Calculated properties

Compound  Space group  Theory  Remark  Formation energy referenced to the P63/mmc phases of LaAuGe and YAuGe [meV/atom]
Au4Y3LaGe4  C2/m, #12  PET-OMAD-S (machine-learned potential)  doubtful: the cell and its end members may not have kept one structure  -1.584